Task: estimate the PBEsol result for La/V co-substituted ZrO2 (monoclinic, P21/c) with cation fractions of 6.25% and 6.25%, respectively (fully relaxed, single Zr28La2V2O64 SQS) (remark: not checked against measurements).
Answer: average high-frequency dielectric constant ε_∞ 5.48